First-principles data

Calculations on a neutral Ti-on-Zn antisite defect (Ti_{Zn}) in Ti6ZnAs2 [No. 157] (calculated in a cell of 54 atoms) with HSE12 yield a density of states N(E) averaged over approximately EF ± 0.4 eV of 0.456 states/eV per atom.
Calculations on a neutral native Au interstitial (Au_{i}) in ordered AuIn0.5Al1.5 [No. 115] (calculated in a cell of 24 atoms) with SCAN+rVV10 yield a density of states N(E) averaged over approximately EF ± 0.4 eV of 0.246 states/eV per atom.
With HSE06, we obtain for As substituting for P (As_{P}) (site 1 of 2) in La5P4S [No. 12] (substituted fraction x = 1/12) a density of states N(E) averaged over approximately EF ± 0.4 eV of 0.190 states/eV per atom.
With r²SCAN, we obtain for a two-dimensional (2D) nanosheet of Sn3CuO4 a density of states N(E) averaged over approximately EF ± 0.4 eV of 0.112 states/eV per atom.
Calculations on a neutral B vacancy defect (v_{B}) in FeIrB [No. 43] (calculated in a cell of 24 atoms) with r2SCAN+rVV10 yield a density of states N(E) averaged over approximately EF ± 0.4 eV of 0.521 states/eV per atom, a spin polarization P close to the Fermi level of -48.26 %, a cell spin magnetic moment of 24.35 Bohr magnetons and a max. atomic spin moment ms of 3.168 Bohr magnetons.
Calculations on Nb3WSe8 [No. 8] with r2SCAN+D3(BJ) yield a density of states N(E) averaged over approximately EF ± 0.4 eV of 0.530 states/eV per atom.
Calculations on ordered RuGe0.125Si0.875 [No. 123] with LAK yield a density of states N(E) averaged over approximately EF ± 0.4 eV of 0.150 states/eV per atom.
With LDA (VWN), we obtain for Mg2AgAuO4 [No. 65] a density of states N(E) averaged over approximately EF ± 0.4 eV of 0.301 states/eV per atom.
Calculations on Ni substituting for Co (Ni_{Co}) (site 2 of 2) in Co3Cu4 [No. 166] (8.33% Ni substitution) with r²SCAN yield a density of states N(E) averaged over approximately EF ± 0.4 eV of 0.578 states/eV per atom, a spin polarization P close to the Fermi level of -48.30 %, a cell spin magnetic moment of 20.13 Bohr magnetons and a max. atomic spin moment ms of 1.942 Bohr magnetons.
Calculations on Hf substituting for Sr (Hf_{Sr}) in BaSrRhGe [No. 160] (substituted fraction x = 1/7) with r2SCAN+SOC yield a density of states N(E) averaged over approximately EF ± 0.4 eV of 0.851 states/eV per atom.
Calculations on Ca2Pd3Sb [No. 194] with r²SCAN yield a density of states N(E) averaged over approximately EF ± 0.4 eV of 0.474 states/eV per atom.
Calculations on Ir substituting for Co (Ir_{Co}) in Co3CuS8 [No. 148] (substituted fraction x = 1/6) with r²SCAN yield a density of states N(E) averaged over approximately EF ± 0.4 eV of 0.323 states/eV per atom, a spin polarization P close to the Fermi level of 63.98 %, a cell spin magnetic moment of 3.999 Bohr magnetons and a max. atomic spin moment ms of 1.027 Bohr magnetons.
Calculations on NbV2 [No. 227] with HISS+SOC (remark: doubtful: the average over energy may be far from the value at the Fermi level itself, and can even change the other way) yield a density of states N(E) averaged over approximately EF ± 0.4 eV of 0.997 states/eV per atom.
With r2SCAN+rVV10, we obtain for Ni substituting for Ir (Ni_{Ir}) in L10 VIr [No. 123] (substituted fraction x = 1/16) a density of states N(E) averaged over approximately EF ± 0.4 eV of 0.975 states/eV per atom.
Calculations on W substituting for Cu in SrCuO2 [Cmcm] (12.5% W) with PBEsol yield a density of states N(E) averaged over approximately EF ± 0.4 eV of 0.198 states/eV per atom.
With PBEsol, we obtain for Hg substituting for Cu in Sr3Cu2Zn2As4 [P-3m1] (1 in 6) a density of states N(E) averaged over approximately EF ± 0.4 eV of 0.197 states/eV per atom.